DFT results

clean (110) surface of molybdenum, Mo atom (bonded to 6 F) of intact adsorbed MoF6, θ = 0.89 nm⁻²
functional: PBEsol ΔSCF on r²SCAN+rVV10 geometries
remark: its lab check passed, but had no case like this; at best metastable, as a reacted form is lower; about the mean of a spin-split line; less sure for a transition metal in a compound
core-level Mo 3d5/2 binding energy (from the Fermi level, calibrated to one measured line): 229.94 eV
core-level Mo 3d5/2 binding-energy shift (relative to the substrate's own line): 2.05 eV